Relaxed structures from a DFT study of Sc on Si's site at the Si core of the basal 90° Shockley partial in SiC (P63mc)

They can include metastable forms and reference structures, such as a clean host or a free molecule. Learned potentials proposed many of the starting structures, and made any amorphous part.

The defect in the dipole's cell (C448ScSi447, net moment 1 μB), relaxed in r2SCAN:
896
Lattice="19.5304 -20.1947 -1.4829 17.7455 20.1947 1.5496 0 0 12.3107" pbc="T T T"
C 7.013 -2.978 -0.083
Si 5.335 -2.253 -0.1
C 19.103 -17.97 -0.023
Si 20.9 -17.346 -0.027
C 20.983 -15.451 -0.005
C 15.689 -15.426 0
Si 17.461 -14.803 0.001
Si 22.775 -14.827 0
C 17.499 -12.908 0.019
C 22.814 -12.921 0.024
Si 15.735 -12.278 0.02
Si 21.04 -12.287 0.023
Si 26.388 -12.315 0.046
C 10.428 -10.414 0.027
C 15.736 -10.397 0.036
C 21.052 -10.39 0.04
Si 13.962 -9.78 0.036
Si 19.272 -9.761 0.042
Si 24.62 -9.747 0.047
C 8.649 -7.95 0.006
Si 10.421 -7.356 0.039
C 31.82 -5.332 0.03
Si 6.936 -4.851 -0.031
Si 28.197 -4.572 0.043
C 33.743 -2.815 0.005
C 28.205 -2.571 0.026
Si 31.974 -2.156 -0.004
C 26.4 -10.396 0.051
C 13.942 -7.901 0.053
C 19.252 -7.863 0.058
C 24.619 -7.827 0.059
C 29.975 -7.827 0.052
Si 15.696 -7.26 0.06
Si 21.024 -7.23 0.061
Si 26.404 -7.176 0.061
C 10.413 -5.507 0.062
C 15.645 -5.375 0.082
C 20.971 -5.337 0.078
C 26.394 -5.247 0.07
Si 12.14 -4.819 0.084
Si 17.393 -4.728 0.084
Si 22.741 -4.691 0.082
C 12.085 -2.934 0.13
C 17.278 -2.835 0.105
C 22.627 -2.796 0.104
Si 15.482 -2.219 0.118
Si 20.796 -2.188 0.103
Si 26.269 -2.085 0.098
C 15.255 -0.334 0.145
C 20.581 -0.303 0.12
Si 18.771 0.324 0.117
Si 24.093 0.4 0.133
Si 10.321 -2.407 0.156
C 26.009 -0.175 0.185
Si 13.427 0.278 0.194
C 9.898 -0.574 0.452
C 8.31 -0.558 1.102
Si 7.892 -2.391 1.443
C 2.932 -0.318 1.419
Si 4.759 0.293 1.37
C 4.938 2.184 1.434
Si 6.777 2.768 1.44
Si 18.247 -17.333 1.521
C 23.656 -15.471 1.534
C 18.329 -15.441 1.537
Si 14.832 -14.778 1.541
Si 20.11 -14.812 1.538
Si 7.768 -7.349 1.539
C 7.781 -5.493 1.522
C 4.439 -2.875 1.451
C 31.04 -2.798 1.549
Si 2.715 -2.213 1.456
Si 34.675 -2.187 1.539
C 34.884 -0.293 1.51
Si 36.685 0.332 1.513
Si 31.46 0.374 1.499
C 31.589 2.268 1.532
Si 33.358 2.88 1.533
Si 28.177 3.033 1.541
C 6.82 4.676 1.495
Si 10.43 10.436 1.544
C 15.801 12.308 1.533
C 21.1 12.284 1.535
Si 17.586 12.932 1.53
Si 22.872 12.889 1.536
Si 12.247 12.967 1.529
C 17.647 14.824 1.51
C 22.91 14.765 1.513
Si 14.104 15.482 1.509
Si 19.437 15.453 1.504
C 19.557 17.349 1.475
Si 17.813 17.995 1.478
C 14.856 -12.894 1.558
C 20.151 -12.913 1.558
C 25.488 -12.945 1.577
Si 13.091 -12.272 1.559
Si 18.382 -12.284 1.56
Si 23.712 -12.295 1.568
C 13.088 -10.405 1.572
C 18.388 -10.394 1.577
C 23.726 -10.388 1.582
Si 11.313 -9.806 1.569
Si 16.613 -9.766 1.579
Si 21.943 -9.754 1.582
Si 27.292 -9.748 1.593
C 11.303 -7.944 1.579
C 16.589 -7.875 1.596
C 21.931 -7.848 1.597
C 27.298 -7.818 1.597
Si 13.054 -7.298 1.593
Si 18.352 -7.243 1.6
Si 23.71 -7.207 1.601
Si 29.084 -7.174 1.59
C 13.02 -5.424 1.619
C 18.296 -5.355 1.619
C 23.673 -5.304 1.614
C 29.102 -5.238 1.582
Si 9.543 -4.917 1.602
Si 14.753 -4.753 1.626
Si 20.055 -4.714 1.621
Si 30.945 -4.681 1.571
Si 25.456 -4.64 1.615
C 19.936 -2.821 1.638
C 25.375 -2.727 1.635
Si 18.126 -2.202 1.643
Si 23.504 -2.156 1.639
Si 29.274 -2.086 1.586
C 29.779 -0.303 1.579
Si 21.441 0.343 1.648
C 10.51 2.085 1.648
C 15.938 2.202 1.643
C 21.255 2.231 1.628
C 26.424 2.415 1.635
Si 12.303 2.769 1.644
Si 17.7 2.838 1.63
Si 22.99 2.882 1.63
C 12.236 4.672 1.602
C 17.614 4.726 1.604
C 22.923 4.764 1.601
C 28.173 4.884 1.567
Si 8.626 5.287 1.561
Si 14.02 5.331 1.599
Si 19.378 5.367 1.599
Si 24.666 5.436 1.592
Si 29.947 5.451 1.553
C 8.636 7.219 1.555
C 13.992 7.239 1.577
C 19.339 7.259 1.579
C 24.643 7.304 1.577
C 29.954 7.322 1.569
Si 12.204 7.863 1.569
Si 17.558 7.88 1.575
Si 22.869 7.897 1.576
Si 28.18 7.922 1.57
C 12.207 9.776 1.551
C 17.551 9.771 1.556
C 22.856 9.768 1.562
Si 15.777 10.407 1.551
Si 21.089 10.399 1.555
Si 26.398 10.382 1.567
C 9.559 -3.087 1.666
C 14.652 -2.86 1.655
Si 12.868 -2.26 1.678
C 17.921 -0.317 1.655
C 23.278 -0.273 1.666
Si 16.106 0.309 1.674
C 12.577 -0.378 1.76
Si 10.705 0.185 1.891
Si 26.632 0.589 1.866
Si 7.492 0.207 2.75
C 5.621 -0.359 2.88
Si 28.907 0.552 2.892
Si 6.936 -4.851 3.046
C 7.013 -2.978 2.995
Si 5.335 -2.253 2.977
C 32.29 -0.268 3.044
Si 2.074 0.321 2.968
C 7.685 2.105 2.969
C 2.241 2.213 2.99
Si 4.055 2.826 2.981
Si 5.929 5.332 3.036
C 20.291 14.808 3.048
Si 22.072 15.423 3.043
Si 16.782 15.465 3.046
C 16.901 17.362 3.024
C 19.106 -17.97 3.057
Si 20.902 -17.345 3.052
C 20.984 -15.451 3.073
C 15.689 -15.425 3.077
Si 17.462 -14.802 3.079
Si 22.775 -14.827 3.078
C 17.499 -12.908 3.096
C 22.814 -12.921 3.101
Si 15.735 -12.277 3.099
Si 21.041 -12.287 3.101
Si 26.389 -12.315 3.123
C 10.429 -10.412 3.106
C 15.736 -10.397 3.114
C 21.052 -10.39 3.117
C 26.399 -10.396 3.128
Si 13.963 -9.78 3.115
Si 19.272 -9.761 3.119
Si 24.619 -9.748 3.125
C 8.648 -7.949 3.084
C 13.942 -7.9 3.131
C 19.252 -7.863 3.136
C 24.617 -7.83 3.137
C 29.975 -7.828 3.131
Si 10.421 -7.356 3.117
Si 15.696 -7.26 3.138
Si 21.024 -7.231 3.139
Si 26.401 -7.179 3.138
C 10.413 -5.507 3.14
C 26.387 -5.256 3.147
C 31.822 -5.328 3.117
Si 28.187 -4.585 3.124
C 33.752 -2.819 3.088
C 28.181 -2.622 3.106
Si 31.99 -2.151 3.079
Si 34.062 0.347 3.061
C 34.211 2.239 3.07
C 29.006 2.401 3.076
Si 9.544 2.692 3.139
Si 30.772 2.944 3.071
C 9.527 4.626 3.118
C 14.935 4.71 3.144
C 20.275 4.738 3.14
C 25.542 4.843 3.136
C 30.811 4.817 3.089
Si 11.32 5.296 3.131
Si 16.708 5.354 3.138
Si 22.029 5.385 3.136
Si 27.3 5.478 3.104
C 11.31 7.219 3.11
C 16.671 7.252 3.117
C 21.995 7.27 3.117
C 27.292 7.336 3.11
Si 9.53 7.864 3.095
Si 14.884 7.872 3.113
Si 20.219 7.886 3.115
Si 25.519 7.918 3.114
C 9.537 9.788 3.083
C 14.883 9.77 3.093
C 20.207 9.769 3.097
C 25.51 9.777 3.107
Si 13.106 10.414 3.088
Si 18.438 10.404 3.092
Si 23.737 10.389 3.098
C 13.129 12.324 3.073
C 18.458 12.299 3.072
C 23.739 12.262 3.08
Si 14.922 12.942 3.069
Si 20.235 12.92 3.07
C 14.98 14.837 3.052
C 15.645 -5.375 3.16
C 20.972 -5.337 3.155
Si 12.14 -4.819 3.161
Si 17.392 -4.728 3.161
Si 22.741 -4.691 3.157
C 12.085 -2.934 3.208
C 17.277 -2.836 3.181
C 22.629 -2.795 3.173
Si 10.321 -2.407 3.233
Si 15.481 -2.219 3.195
Si 20.798 -2.187 3.174
Si 26.25 -2.081 3.19
C 15.254 -0.334 3.221
C 20.591 -0.302 3.182
Si 18.774 0.324 3.186
Si 24.066 0.377 3.241
C 13.245 2.17 3.195
C 18.606 2.215 3.17
C 23.868 2.264 3.175
Si 15.018 2.818 3.177
Si 20.357 2.853 3.164
Si 25.566 2.988 3.173
C 25.877 -0.218 3.338
Si 13.427 0.278 3.271
C 9.898 -0.574 3.529
C 8.311 -0.558 4.179
Si 4.76 0.293 4.448
C 4.439 -2.875 4.529
Si 7.892 -2.391 4.521
Si 2.715 -2.213 4.534
C 2.932 -0.317 4.498
C 29.621 -0.189 4.474
Si 31.426 0.383 4.548
C 4.938 2.184 4.512
Si 6.777 2.768 4.518
C 18.009 19.892 4.535
Si 18.243 -17.334 4.599
C 23.657 -15.471 4.612
C 18.327 -15.442 4.615
Si 14.831 -14.778 4.619
Si 20.109 -14.813 4.616
C 14.856 -12.894 4.635
C 20.15 -12.913 4.636
Si 13.09 -12.273 4.637
Si 18.381 -12.284 4.638
Si 23.712 -12.296 4.646
Si 11.313 -9.806 4.648
Si 7.768 -7.349 4.617
C 7.781 -5.493 4.6
Si 30.93 -4.662 4.649
C 31.005 -2.76 4.624
Si 34.679 -2.186 4.621
Si 29.214 -2.05 4.61
C 34.898 -0.293 4.602
Si 36.692 0.333 4.599
C 31.588 2.274 4.604
Si 33.362 2.881 4.609
Si 28.167 3.029 4.625
C 6.82 4.676 4.573
C 28.175 4.876 4.633
Si 8.626 5.287 4.639
Si 29.947 5.452 4.631
C 8.636 7.219 4.633
C 29.953 7.322 4.645
Si 12.204 7.863 4.647
Si 28.179 7.925 4.648
C 12.207 9.776 4.629
C 17.551 9.771 4.634
C 22.855 9.77 4.639
Si 10.431 10.436 4.622
Si 15.777 10.407 4.629
Si 21.088 10.399 4.633
Si 26.398 10.383 4.645
C 15.801 12.308 4.611
C 21.1 12.285 4.613
Si 17.586 12.932 4.608
Si 22.872 12.889 4.614
Si 12.247 12.968 4.612
C 17.647 14.824 4.589
C 22.91 14.765 4.591
Si 14.108 15.481 4.59
Si 19.437 15.453 4.582
C 19.558 17.349 4.553
Si 17.814 17.995 4.558
C 25.488 -12.945 4.655
C 13.088 -10.406 4.65
C 18.388 -10.394 4.655
C 23.725 -10.389 4.66
Si 16.613 -9.766 4.657
Si 21.942 -9.755 4.66
Si 27.292 -9.748 4.67
C 11.303 -7.944 4.657
C 16.589 -7.875 4.674
C 21.928 -7.85 4.675
C 27.297 -7.82 4.674
Si 13.055 -7.298 4.672
Si 18.352 -7.244 4.678
Si 23.707 -7.211 4.678
Si 29.083 -7.174 4.669
C 13.02 -5.424 4.696
C 18.296 -5.355 4.696
C 23.666 -5.31 4.692
C 29.097 -5.242 4.661
Si 9.543 -4.917 4.68
Si 14.753 -4.753 4.703
Si 20.054 -4.714 4.697
Si 25.447 -4.648 4.694
C 9.559 -3.087 4.744
C 14.653 -2.859 4.733
C 19.936 -2.82 4.711
C 25.354 -2.747 4.716
Si 18.126 -2.202 4.718
Si 23.489 -2.158 4.718
C 17.92 -0.316 4.726
Si 16.105 0.309 4.747
Si 21.416 0.34 4.729
C 10.51 2.085 4.725
C 15.937 2.202 4.719
C 21.245 2.231 4.706
C 26.427 2.396 4.707
Si 12.303 2.769 4.722
Si 17.698 2.838 4.706
Si 22.981 2.881 4.706
C 12.236 4.672 4.679
C 17.613 4.726 4.68
C 22.917 4.765 4.679
Si 14.02 5.331 4.677
Si 19.377 5.367 4.675
Si 24.659 5.44 4.671
C 13.992 7.238 4.654
C 19.339 7.259 4.656
C 24.64 7.308 4.655
Si 17.558 7.88 4.653
Si 22.867 7.899 4.654
Si 12.869 -2.26 4.756
C 12.578 -0.378 4.837
C 23.218 -0.279 4.751
Si 26.631 0.553 4.945
Si 10.705 0.185 4.968
Si 7.493 0.207 5.827
C 5.621 -0.359 5.958
Si 2.075 0.321 6.048
Si 28.823 0.561 5.951
C 7.685 2.105 6.047
C 19.1 -17.97 6.135
Si 20.899 -17.346 6.13
Si 6.936 -4.851 6.124
C 7.013 -2.978 6.073
Si 5.335 -2.253 6.055
C 32.236 -0.264 6.103
Si 34.037 0.348 6.129
C 2.241 2.213 6.069
C 34.204 2.238 6.147
C 29.003 2.405 6.144
Si 4.055 2.826 6.06
Si 30.765 2.944 6.147
Si 5.929 5.332 6.114
Si 14.923 12.943 6.148
Si 20.235 12.92 6.148
C 14.981 14.838 6.132
C 20.291 14.808 6.126
Si 22.072 15.423 6.121
Si 16.783 15.464 6.125
C 16.903 17.361 6.104
C 20.982 -15.451 6.151
C 15.685 -15.427 6.154
Si 17.459 -14.804 6.157
Si 22.774 -14.828 6.155
C 17.498 -12.909 6.174
C 22.814 -12.922 6.179
Si 15.734 -12.279 6.177
Si 21.04 -12.288 6.179
Si 26.388 -12.315 6.201
C 10.428 -10.415 6.183
C 15.736 -10.398 6.192
C 21.052 -10.391 6.195
C 26.399 -10.397 6.206
Si 13.962 -9.781 6.193
Si 19.271 -9.761 6.197
Si 24.619 -9.749 6.203
C 8.649 -7.95 6.162
C 13.942 -7.901 6.208
C 19.25 -7.864 6.214
C 24.615 -7.831 6.214
C 29.975 -7.828 6.209
Si 10.421 -7.356 6.195
Si 15.697 -7.26 6.216
Si 21.021 -7.232 6.216
Si 26.4 -7.181 6.215
C 10.414 -5.507 6.218
C 15.646 -5.375 6.237
C 20.967 -5.339 6.232
C 26.384 -5.26 6.224
C 31.815 -5.318 6.191
Si 12.14 -4.819 6.239
Si 17.393 -4.728 6.239
Si 22.736 -4.695 6.234
Si 28.181 -4.577 6.195
C 33.739 -2.812 6.162
C 28.166 -2.603 6.167
Si 31.969 -2.15 6.155
C 18.599 2.216 6.247
C 23.857 2.263 6.247
Si 9.544 2.692 6.216
Si 20.348 2.855 6.24
Si 25.56 2.978 6.237
C 9.527 4.626 6.196
C 14.935 4.709 6.222
C 20.272 4.74 6.218
C 25.539 4.838 6.208
C 30.81 4.817 6.165
Si 11.32 5.296 6.209
Si 16.709 5.353 6.216
Si 22.025 5.387 6.213
Si 27.298 5.47 6.18
C 11.31 7.219 6.187
C 16.671 7.251 6.195
C 21.993 7.271 6.195
C 27.292 7.33 6.185
Si 9.53 7.864 6.172
Si 14.885 7.872 6.19
Si 20.218 7.886 6.192
Si 25.519 7.918 6.191
C 9.537 9.787 6.161
C 14.883 9.77 6.172
C 20.207 9.769 6.175
C 25.511 9.777 6.184
Si 13.106 10.414 6.167
Si 18.438 10.404 6.17
Si 23.738 10.389 6.176
C 13.129 12.324 6.153
C 18.459 12.3 6.15
C 23.74 12.261 6.158
C 12.085 -2.934 6.285
C 17.28 -2.834 6.259
C 22.616 -2.801 6.25
Si 10.322 -2.407 6.311
Si 15.483 -2.219 6.273
Si 20.789 -2.187 6.252
Si 26.22 -2.079 6.261
C 15.257 -0.333 6.299
C 20.56 -0.304 6.258
Si 13.428 0.278 6.348
Si 18.761 0.324 6.263
Si 24.023 0.371 6.308
C 13.245 2.17 6.273
Si 15.018 2.818 6.255
C 25.804 -0.229 6.396
C 9.898 -0.574 6.607
C 8.311 -0.558 7.257
C 29.595 -0.188 7.507
Si 4.761 0.293 7.526
C 4.44 -2.875 7.607
Si 7.892 -2.391 7.598
Si 2.716 -2.213 7.612
C 2.934 -0.318 7.576
Si 31.393 0.384 7.627
C 4.939 2.184 7.59
Si 6.778 2.768 7.596
C 19.559 17.349 7.632
Si 17.815 17.996 7.637
C 18.013 19.891 7.618
Si 18.237 -17.335 7.677
C 23.656 -15.471 7.69
C 18.325 -15.443 7.692
Si 14.826 -14.783 7.697
Si 20.107 -14.814 7.694
C 14.854 -12.898 7.713
C 20.15 -12.914 7.714
C 25.488 -12.945 7.733
Si 13.089 -12.276 7.716
Si 18.381 -12.285 7.716
Si 23.711 -12.296 7.723
C 13.087 -10.408 7.728
C 18.388 -10.395 7.733
C 23.725 -10.39 7.738
Si 11.313 -9.807 7.725
Si 16.613 -9.766 7.735
Si 21.941 -9.756 7.738
Si 27.291 -9.748 7.748
C 11.303 -7.945 7.734
Si 7.768 -7.349 7.695
Si 13.055 -7.299 7.749
Si 29.081 -7.173 7.745
C 7.781 -5.494 7.678
C 29.093 -5.24 7.734
Si 30.925 -4.659 7.727
C 30.994 -2.758 7.702
Si 34.67 -2.185 7.696
Si 29.202 -2.043 7.672
C 34.876 -0.291 7.673
Si 36.681 0.333 7.674
C 31.579 2.273 7.679
Si 33.353 2.878 7.688
Si 28.161 3.019 7.701
C 6.82 4.676 7.651
C 28.173 4.868 7.709
Si 8.626 5.287 7.716
Si 24.657 5.44 7.743
Si 29.945 5.448 7.709
C 8.636 7.219 7.71
C 13.992 7.238 7.732
C 19.339 7.259 7.734
C 24.64 7.307 7.731
C 29.952 7.319 7.723
Si 12.204 7.863 7.724
Si 17.558 7.88 7.731
Si 22.867 7.899 7.731
Si 28.179 7.921 7.726
C 12.207 9.775 7.707
C 17.551 9.771 7.712
C 22.855 9.769 7.717
Si 10.431 10.436 7.7
Si 15.777 10.407 7.707
Si 21.088 10.399 7.711
Si 26.398 10.382 7.723
C 15.802 12.308 7.69
C 21.1 12.285 7.691
Si 17.586 12.932 7.686
Si 22.872 12.889 7.692
Si 12.244 12.973 7.688
C 17.648 14.824 7.667
C 22.91 14.765 7.669
Si 14.102 15.485 7.667
Si 19.437 15.453 7.661
C 16.589 -7.875 7.752
C 21.927 -7.852 7.753
C 27.296 -7.82 7.753
Si 18.352 -7.243 7.755
Si 23.705 -7.213 7.756
C 13.02 -5.424 7.774
C 18.296 -5.354 7.774
C 23.662 -5.313 7.77
Si 9.544 -4.917 7.758
Si 14.753 -4.752 7.781
Si 20.054 -4.713 7.776
Si 25.441 -4.655 7.768
C 9.559 -3.087 7.822
C 14.654 -2.859 7.811
C 19.936 -2.819 7.794
C 25.337 -2.76 7.788
Si 12.869 -2.26 7.833
Si 18.126 -2.201 7.799
Si 23.473 -2.159 7.792
C 17.92 -0.315 7.811
C 23.161 -0.283 7.812
Si 16.105 0.309 7.829
Si 21.386 0.34 7.8
C 10.51 2.085 7.803
C 15.936 2.202 7.798
C 21.236 2.232 7.781
C 26.418 2.391 7.77
Si 12.303 2.769 7.8
Si 17.698 2.838 7.785
Si 22.971 2.885 7.775
C 12.237 4.671 7.757
C 17.613 4.726 7.76
C 22.915 4.767 7.754
Si 14.02 5.331 7.755
Si 19.377 5.367 7.754
C 12.579 -0.377 7.915
Si 10.706 0.185 8.046
Si 26.592 0.536 7.957
Si 7.493 0.207 8.905
C 5.622 -0.359 9.036
Si 28.784 0.525 9.029
Si 5.335 -2.253 9.133
Si 2.073 0.321 9.123
C 7.686 2.105 9.125
C 2.24 2.213 9.146
Si 4.054 2.826 9.137
C 19.1 -17.971 9.211
Si 20.898 -17.346 9.206
C 20.982 -15.452 9.228
C 15.683 -15.429 9.233
Si 17.457 -14.805 9.234
Si 22.774 -14.828 9.233
C 8.649 -7.951 9.239
Si 6.936 -4.852 9.202
C 7.013 -2.979 9.15
C 33.735 -2.81 9.237
C 28.15 -2.616 9.232
Si 31.963 -2.144 9.232
C 32.216 -0.258 9.185
Si 34.02 0.349 9.208
C 34.196 2.238 9.226
C 28.993 2.38 9.216
Si 30.752 2.932 9.225
C 30.805 4.809 9.243
Si 5.929 5.332 9.191
Si 9.53 7.864 9.25
C 9.537 9.787 9.239
C 14.883 9.771 9.249
Si 13.106 10.415 9.243
Si 18.438 10.404 9.248
C 13.129 12.326 9.228
C 18.459 12.299 9.228
C 23.74 12.261 9.236
Si 14.922 12.944 9.225
Si 20.235 12.919 9.226
C 14.978 14.84 9.208
C 20.291 14.808 9.204
Si 22.072 15.423 9.199
Si 16.781 15.466 9.202
C 16.897 17.363 9.179
C 17.497 -12.91 9.252
C 22.814 -12.921 9.257
Si 15.734 -12.28 9.254
Si 21.04 -12.288 9.256
Si 26.388 -12.315 9.279
C 10.429 -10.416 9.26
C 15.735 -10.398 9.269
C 21.052 -10.391 9.273
C 26.399 -10.397 9.284
Si 13.962 -9.781 9.27
Si 19.272 -9.761 9.275
Si 24.619 -9.749 9.28
C 13.942 -7.901 9.286
C 19.251 -7.863 9.291
C 24.615 -7.832 9.292
C 29.974 -7.826 9.286
Si 10.421 -7.357 9.272
Si 15.697 -7.26 9.293
Si 21.022 -7.231 9.294
Si 26.398 -7.181 9.293
C 10.414 -5.507 9.295
C 15.646 -5.375 9.315
C 20.97 -5.338 9.312
C 26.38 -5.26 9.302
C 31.815 -5.321 9.265
Si 12.14 -4.819 9.317
Si 17.393 -4.728 9.317
Si 22.739 -4.693 9.315
Si 28.174 -4.581 9.266
C 17.279 -2.834 9.338
C 22.623 -2.796 9.337
Si 20.792 -2.185 9.336
Si 26.207 -2.093 9.319
Si 23.962 0.371 9.346
C 18.602 2.216 9.328
C 23.849 2.265 9.315
Si 9.544 2.692 9.294
Si 15.018 2.818 9.333
Si 20.351 2.854 9.32
Si 25.552 2.99 9.29
C 9.527 4.626 9.273
C 14.935 4.709 9.3
C 20.273 4.739 9.297
C 25.537 4.842 9.281
Si 11.32 5.296 9.287
Si 16.708 5.354 9.294
Si 22.027 5.386 9.291
Si 27.302 5.463 9.258
C 11.31 7.219 9.265
C 16.671 7.252 9.273
C 21.995 7.27 9.274
C 27.293 7.326 9.263
Si 14.884 7.872 9.268
Si 20.219 7.886 9.27
Si 25.52 7.914 9.268
C 20.207 9.768 9.253
C 25.511 9.775 9.262
Si 23.738 10.388 9.254
C 12.085 -2.934 9.363
Si 10.322 -2.408 9.389
Si 15.482 -2.219 9.351
C 15.256 -0.334 9.378
C 20.572 -0.301 9.353
C 25.7 -0.256 9.371
Si 13.428 0.278 9.427
Si 18.765 0.324 9.35
C 13.245 2.17 9.351
C 9.899 -0.574 9.685
C 8.311 -0.558 10.335
C 29.584 -0.259 10.51
Si 4.76 0.293 10.603
C 4.439 -2.875 10.684
Si 7.892 -2.391 10.676
Si 2.715 -2.213 10.689
Si 29.225 -2.064 10.71
C 2.933 -0.318 10.652
C 34.878 -0.293 10.744
Si 36.681 0.332 10.748
Si 31.347 0.386 10.716
C 4.938 2.184 10.667
Si 6.777 2.768 10.673
C 6.82 4.676 10.728
C 17.647 14.824 10.744
C 22.91 14.765 10.746
Si 14.1 15.486 10.743
Si 19.437 15.453 10.738
C 19.557 17.35 10.708
Si 17.813 17.996 10.712
C 18.008 19.891 10.691
Si 18.239 -17.335 10.752
C 23.656 -15.471 10.767
C 18.326 -15.443 10.769
Si 14.826 -14.782 10.775
Si 20.107 -14.814 10.771
C 14.856 -12.896 10.791
C 20.15 -12.913 10.791
C 25.488 -12.945 10.81
Si 13.09 -12.275 10.792
Si 18.381 -12.285 10.793
Si 23.712 -12.295 10.801
C 13.087 -10.407 10.805
C 18.388 -10.394 10.81
C 23.725 -10.389 10.816
Si 11.313 -9.807 10.802
Si 16.613 -9.766 10.812
Si 21.942 -9.755 10.815
Si 27.292 -9.748 10.826
C 11.303 -7.945 10.811
C 16.589 -7.876 10.829
C 21.93 -7.849 10.831
C 27.297 -7.818 10.83
Si 7.768 -7.349 10.772
Si 13.054 -7.299 10.826
Si 18.352 -7.243 10.833
Si 23.708 -7.209 10.833
Si 29.081 -7.171 10.823
C 7.781 -5.494 10.755
C 23.669 -5.307 10.849
C 29.094 -5.233 10.812
Si 9.544 -4.917 10.835
Si 30.933 -4.667 10.803
C 31.008 -2.774 10.779
Si 34.671 -2.186 10.771
Si 26.438 0.566 10.806
C 31.564 2.271 10.763
C 26.408 2.401 10.83
Si 33.342 2.875 10.767
Si 28.18 2.984 10.793
C 12.236 4.672 10.835
C 17.614 4.726 10.838
C 22.92 4.765 10.834
C 28.171 4.852 10.785
Si 8.626 5.287 10.794
Si 14.02 5.331 10.833
Si 19.378 5.367 10.833
Si 24.663 5.436 10.824
Si 29.943 5.439 10.791
C 8.636 7.219 10.788
C 13.992 7.238 10.81
C 19.339 7.259 10.812
C 24.642 7.304 10.81
C 29.951 7.314 10.801
Si 12.204 7.863 10.802
Si 17.558 7.88 10.809
Si 22.869 7.897 10.81
Si 28.18 7.92 10.802
C 12.207 9.776 10.784
C 17.551 9.771 10.79
C 22.856 9.768 10.795
Si 10.43 10.437 10.777
Si 15.777 10.407 10.785
Si 21.089 10.398 10.789
Si 26.398 10.381 10.8
C 15.802 12.308 10.766
C 21.101 12.284 10.769
Si 17.586 12.932 10.763
Si 22.872 12.888 10.769
Si 12.244 12.972 10.763
C 13.02 -5.424 10.851
C 18.296 -5.355 10.852
Si 14.753 -4.753 10.859
Si 20.055 -4.714 10.854
Si 25.45 -4.645 10.851
C 9.559 -3.087 10.899
C 14.653 -2.859 10.888
C 19.936 -2.82 10.873
C 25.361 -2.737 10.88
Si 12.868 -2.26 10.911
Si 18.126 -2.201 10.878
Si 23.489 -2.154 10.879
C 17.921 -0.316 10.892
C 23.222 -0.273 10.923
Si 16.106 0.309 10.908
Si 21.414 0.342 10.898
C 10.51 2.085 10.881
C 15.938 2.202 10.877
C 21.247 2.232 10.864
Si 12.303 2.769 10.878
Si 17.699 2.838 10.864
Si 22.982 2.885 10.854
C 12.578 -0.377 10.993
Si 10.705 0.185 11.124
Si 7.493 0.207 11.983
C 5.621 -0.359 12.113
C 32.23 -0.269 12.249
Si 2.073 0.321 12.2
C 7.685 2.105 12.202
C 2.24 2.213 12.222
Si 4.054 2.826 12.214
Sc 28.546 0.277 12.302
Si 34.029 0.346 12.277
C 34.2 2.236 12.3
C 28.982 2.411 12.33
Si 30.731 2.92 12.313
C 30.811 4.809 12.326
Si 5.929 5.332 12.269
Si 27.308 5.465 12.334
C 11.31 7.219 12.343
C 27.295 7.327 12.339
Si 9.53 7.865 12.327
Si 14.884 7.872 12.346
Si 20.219 7.885 12.348
Si 25.522 7.915 12.346
C 9.537 9.788 12.316
C 14.883 9.77 12.326
C 20.208 9.768 12.33
C 25.511 9.775 12.34
Si 13.106 10.414 12.32
Si 18.438 10.404 12.325
Si 23.738 10.388 12.331
C 13.129 12.323 12.303
C 18.459 12.299 12.305
C 23.74 12.26 12.313
Si 14.922 12.943 12.301
Si 20.235 12.919 12.303
C 14.979 14.839 12.283
C 20.291 14.808 12.281
Si 22.072 15.423 12.276
Si 16.781 15.465 12.279
C 16.898 17.363 12.256
C 13.245 2.17 12.429
C 18.606 2.216 12.406
C 23.872 2.271 12.399
Si 9.544 2.692 12.372
Si 15.018 2.818 12.411
Si 20.356 2.854 12.399
Si 25.572 2.982 12.393
C 9.527 4.626 12.351
C 14.935 4.71 12.377
C 20.276 4.739 12.375
C 25.548 4.836 12.363
Si 11.32 5.296 12.364
Si 16.708 5.354 12.372
Si 22.03 5.385 12.37
C 16.671 7.252 12.35
C 21.995 7.269 12.351
C 18.009 19.891 13.766
